DFT results

formula, space group, functional, result
LaNpN3, Imma, r2SCAN, nearest neighbours (Np–N) 2.15 Å; nearest neighbours (La–N) 2.50 Å
MnAuSb, F-43m, r2SCAN, nearest neighbours (Mn–Au) 2.74 Å; nearest neighbours (Mn–Sb) 2.74 Å
NiIn2Se4, P1, r2SCAN+rVV10, nearest neighbours (Ni–Se) 2.39 Å; nearest neighbours (In–Se) 2.60 Å
Pt4BiTe8, R-3m, r2SCAN+rVV10, nearest neighbours (Pt–Te) 2.71 Å; nearest neighbours (Bi–Te) 3.12 Å
K2NaCuCl5, Cmc21, r2SCAN+U+rVV10, nearest neighbours (Cu–Cl) 2.29 Å; nearest neighbours (Na–Cl) 2.70 Å; nearest neighbours (K–Cl) 2.96 Å
Ag4MgCa, P6/mmm, r2SCAN, nearest neighbours (Ag–Ag) 2.70 Å; nearest neighbours (Mg–Ag) 3.06 Å; nearest neighbours (Ca–Ag) 3.31 Å
Au4Mg5, P6_3/mcm, r2SCAN, nearest neighbours (Mg–Au) 2.68 Å; nearest neighbours (Mg–Mg) 2.85 Å
Ba6Sb2AsSe, P21/c, r2SCAN+rVV10, nearest neighbours (Ba–As) 3.16 Å; nearest neighbours (Ba–Se) 3.21 Å; nearest neighbours (Ba–Sb) 3.50 Å